First-principles data

Crystal & Symmetry & Case & Theory & Result \\
\hline
KTlIn$_2$TeSe$_3$ & C2 & temperature: 600, bands: hse06, carriers: electrons, doping: 19 & perturbation theory (r2SCAN) & high-frequency dielectric constant ε$_∞$ used in the AMSET calculation 7.4 \\
Cs$_2$Ag$_2$Cu$_2$TaVTe$_8$ & P2 & - & Boltzmann equation in r2SCAN+rVV10 & coherence fraction κ$_C$/(κ$_P$ + κ$_C$) at 300 K from r2SCAN BTE calculations 11.00 %; κ$_L$,max/κ$_L$,min at 300 K (r2SCAN, BTE) 2.83; worst-direction phonon thermal conductivity k$_{ph}$ at 300 K (Boltzmann transport, r2SCAN) 0.32 W/(m·K); mean ratio of phonon line width to phonon frequency at 300 K (DFT-BTE, r2SCAN) 2.60 %; mean phonon thermal conductivity κ$_{ph}$ at 300 K calculated using r2SCAN with van der Waals corrections 0.67 W/(m·K) \\
InPbBi & P6$_3$mc & - & r2SCAN+rVV10 & bulk modulus 45 GPa \\
Ba$_2$La$_2$Nd$_2$Mg$_3$HfTa$_2$O$_{18}$ & P2$_1$/c & - & DFT-r2SCAN & modulus of rigidity 80 GPa; Young's modulus 204 GPa \\
Lu2W3O12 & Ia-3d & - & r2SCANh & volume per atom 18.4 Å^3/atom \\
LiSr(CN$_2$)(OCN) & Cmcm & - & DFT-r2SCAN & calculated direct gap E$_g$^dir 3.37 eV \\
ScCd$_2$ & P6$_2$22 & - & DFT-r2SCAN & hyperbolic window width ΔE 0.00 eV; C* 6; color coordinate L* 82; a* 3; b* color value (+ yellow, − blue) 6; lowest principal plasma energy 3.11 eV \\
Zr2TiB6 & P6/mmm & - & DFT-r2SCAN & modulus of rigidity 244 GPa; Young's modulus 551 GPa \\
Sr$_4$La$_5$C$_{18}$ & C2/m & (101) surface & DFT-r2SCAN & E$_{surf}$ 0.63 J/m^2 \\
LuYAsTe & R3m & - & r2SCAN+rVV10 & formation energy from the elements -1.68 eV/atom \\
Cs$_3$Bi$_2$V$_2$O$_8$(AsO$_4$) & C2/c & (010) surface & DFT-PBEsol & valence band maximum below the vacuum level 4.98 eV \\
Cs4FeWO8 & P21/m & - & r2SCAN+U & bulk modulus 24 GPa \\